Computed values

CoAg₂Sr₂O₂S₂ in I4/mmm, no. 139 | r²SCAN (remark: without LO-TO splitting) | highest Γ-point phonon frequency: 493 cm-1